When C15 TaV$_{2}$ is calculated with DFT (LDA), the density is 11.02 g/cm^3, the E$_{compound}$ − E$_{competing}$ phases is 11 meV atom⁻¹ and the total density of states (TDOS) at E$_{F}$ is 1.66 per eV per atom.
When MgZnNiMnTi$_{4}$O$_{12}$ (space group P1) is calculated with r²SCAN+U, the density is 4.68 g/cm^3 and the E$_{compound}$ − E$_{competing}$ phases is 12 meV atom⁻¹.
When Er2AsBr2 (space group P-3m1, #164) is calculated with r²SCAN+D4, the density is 6.90 g/cm^3, the E$_{compound}$ − E$_{competing}$ phases is -63 meV atom⁻¹ and the total density of states (TDOS) at E$_{F}$ is 0.24 per eV per atom.
When TiW$_{8}$ (space group I4/mmm) is calculated with DFT (r2SCAN), the density is 17.67 g/cm^3, the E$_{compound}$ − E$_{competing}$ phases is 0 meV atom⁻¹, the atomization energy per atom is 7.66 eV/atom and the total density of states (TDOS) at E$_{F}$ is 0.31 per eV per atom.
When Mg8HfPd40Sb7 (space group I4/mmm) is calculated with DFT (r2SCAN), the density is 9.64 g/cm^3, the E$_{compound}$ − E$_{competing}$ phases is 36 meV atom⁻¹, the atomization energy per atom is 4.11 eV/atom and the total density of states (TDOS) at E$_{F}$ is 0.25 per eV per atom.
When Sr$_{7}$CaMn$_{4}$Fe$_{4}$O$_{24}$ (space group R3m) is calculated with DFT (r2SCAN), the density is 5.56 g/cm^3, the E$_{compound}$ − E$_{competing}$ phases is 27 meV atom⁻¹, the atomization energy per atom is 5.29 eV/atom and the total density of states (TDOS) at E$_{F}$ is 0.07 per eV per atom.
When Ba$_{3}$Ir(CN)$_{3}$ (space group P6$_{3}$/m) is calculated with r²SCAN+rVV10, the density is 5.33 g/cm^3, the E$_{compound}$ − E$_{competing}$ phases is -109 meV atom⁻¹ and the atomization energy per atom is 5.96 eV/atom.
We ran r²SCAN+rVV10 on Ba3OTe2 (space group P4/nmm) and found that its density is 5.29 g/cm^3, its E$_{compound}$ − E$_{competing}$ phases is 8 meV atom⁻¹ and its atomization energy per atom is 4.80 eV/atom.
When Sr$_{24}$MgIr$_{7}$O$_{48}$ (space group P$\bar{1}$) is calculated with DFT (r2SCAN), the density is 6.22 g/cm^3, the E$_{compound}$ − E$_{competing}$ phases is 41 meV atom⁻¹ and the atomization energy per atom is 5.17 eV/atom.
When Rb$_{2}$K$_{2}$OBr$_{2}$ (space group I4/mmm) is calculated with r²SCAN+rVV10, the density is 3.13 g/cm^3, the E$_{compound}$ − E$_{competing}$ phases is -6 meV atom⁻¹ and the atomization energy per atom is 2.99 eV/atom.
We ran r²SCAN+U on RuW$_{7}$Si$_{16}$O$_{48}$ (space group C2) and found that its density is 4.93 g/cm^3 and its E$_{compound}$ − E$_{competing}$ phases is 121 meV atom⁻¹.
When Y$_{3}$TaN$_{4}$ (space group Cmmm) is calculated with r²SCAN+rVV10, the density is 7.95 g/cm^3, the E$_{compound}$ − E$_{competing}$ phases is 64 meV atom⁻¹, the atomization energy per atom is 6.87 eV/atom and the total density of states (TDOS) at E$_{F}$ is 0.21 per eV per atom.
When W$_{3}$TeO$_{12}$ (space group P1) is calculated with DFT (r2SCAN), the density is 7.16 g/cm^3, the E$_{compound}$ − E$_{competing}$ phases is 15 meV atom⁻¹ and the atomization energy per atom is 5.72 eV/atom.
When La$_{7}$InAl$_{7}$ZrO$_{24}$ (space group Cm) is calculated with r²SCANh, the density is 6.50 g/cm^3 and the E$_{compound}$ − E$_{competing}$ phases is 113 meV atom⁻¹.
When ThAsSe (space group P4/nmm) is calculated with DFT (r2SCAN), the density is 8.74 g/cm^3, the E$_{compound}$ − E$_{competing}$ phases is 14 meV atom⁻¹, the atomization energy per atom is 5.41 eV/atom and the total density of states (TDOS) at E$_{F}$ is 0.32 per eV per atom.
When Ga$_{2}$Al$_{4}$O$_{8}$(O$_{2}$) (space group Pnnm) is calculated with DFT (r2SCAN), the density is 3.52 g/cm^3, the E$_{compound}$ − E$_{competing}$ phases is 111 meV atom⁻¹ and the atomization energy per atom is 5.64 eV/atom.